Compound & Symmetry & System & Theory & Remark & Surface energy [J/m²] \\
\hline
CoPt$_{2}$(110) surface & I4$_{1}$/amd, tetragonal & film 6.7 angstroms in thickness & r²SCAN & - & 2.08 \\
CuSn$_{2}$(311) surface & Fm$\bar{3}$m, cubic & film 9.6 angstroms in thickness & r2SCAN+SOC & doubtful: it includes the strain energy of another functional's geometry & 0.56 \\
Pt$_{2}$ZnGa$_{2}$(100) surface & P4/mbm, tetragonal & film 6.9 angstroms in thickness & vdW-DF-C09 & doubtful: it includes the strain energy of another functional's geometry & 1.94 \\
VMoAs4 & Cm & (010) surface, 9.8 Å film & r2SCAN+SOC & doubtful: it includes the strain energy of another functional's geometry & 1.45 \\
Y$_{5}$PdCu$_{4}$(110) surface & P4/mmm, tetragonal & film 7.3 angstroms in thickness & HSE06 & doubtful: it includes the strain energy of another functional's geometry & 1.17 \\
ScHf$_{5}$C$_{6}$(010) surface & C2/m, monoclinic & film 4.9 angstroms in thickness & HSE12s & doubtful: it includes the strain energy of another functional's geometry & 4.12 \\
Pb$_{3}$CdS$_{4}$(100) surface & Imm2, orthorhombic & film 10.1 angstroms in thickness & HSE06 & - & 0.43 \\
LaScNi$_{2}$Si$_{2}$(11$\bar{2}$0) surface & P$\bar{3}$m1, trigonal & film 6.2 angstroms in thickness & PET-OMat-S (machine-learned potential) & - & 1.45 \\
TiTaB$_{3}$(001) surface & Cmcm, orthorhombic & film 10.7 angstroms in thickness & r2SCAN+SOC & doubtful: it includes the strain energy of another functional's geometry & 3.83 \\
LaPb(001) surface & I4$_{1}$/amd, tetragonal & film 22.1 angstroms in thickness & HSE12 & doubtful: it includes the strain energy of another functional's geometry & 0.49 \\
Nb2Co2In & P4/mbm & (101) surface, 4.2 Å film & r²SCAN & - & 2.17 \\
La$_{2}$Pd$_{6}$In(10$\bar{1}$1) surface & P$\bar{3}$m1, trigonal & film 11.6 angstroms in thickness & r²SCAN & - & 1.15 \\
artroeite (H$_{2}$PbAlO$_{2}$F$_{3}$) & - & (010) slab, film 11.6 angstroms in thickness & r²SCAN & - & 0.56 \\
HgZn2S2Se & R3m & (11-20) surface, 5.9 Å film & vdW-DF3-opt1 & doubtful: it includes the strain energy of another functional's geometry & 0.39 \\
YAlSi$_{2}$(10$\bar{1}$1) surface & P$\bar{3}$m1, trigonal & film 6.7 angstroms in thickness & vdW-DF2 & doubtful: it includes the strain energy of another functional's geometry & 1.04 \\
HgZn4Te5 & R3m & (11-20) surface, 4.4 Å film & PBEsol & - & 0.23 \\
InTaO4 & Cmmm & (100) surface, 6.8 Å film & PBEsol & - & 1.66 \\
KLi$_{2}$AcBi$_{2}$(11$\bar{2}$0) surface & P$\bar{3}$m1, trigonal & film 7.3 angstroms in thickness & r2SCAN+SOC & doubtful: it includes the strain energy of another functional's geometry & 0.62 \\
CoAg3Cu2 & C2/m & (100) surface, 4.1 Å film & PBEsol & - & 1.46 \\
Mn$_{2}$AlSi(110) surface & P4/mmm, tetragonal & film 8.1 angstroms in thickness & LDA & doubtful: it includes the strain energy of another functional's geometry & 2.15 \\
MgV$_{4}$S$_{8}$(001) surface & F$\bar{4}$3m, cubic & film 9.7 angstroms in thickness & HSE06 & doubtful: it includes the strain energy of another functional's geometry & 0.23 \\
MoCoP & Pnma & (100) surface, 5.7 Å film & r²SCAN & - & 3.01 \\
PtPdNi$_{2}$(11$\bar{2}$0) surface & R$\bar{3}$m, rhombohedral & film 5.3 angstroms in thickness & PBEsol & - & 2.27 \\
PtCu$_{6}$(10$\bar{1}$1) surface & R$\bar{3}$m, rhombohedral & film 10.4 angstroms in thickness & optB88-vdW & doubtful: it includes the strain energy of another functional's geometry & 1.67 \\